Computed values

the Bethe-Salpeter equation (on r2SCAN's bands, from HSE06's gap) run on Ge2Si2O7 (C2/c), gap: HSE06 finished: first bright exciton energy (based on the HSE06 gap) = 5.06 eV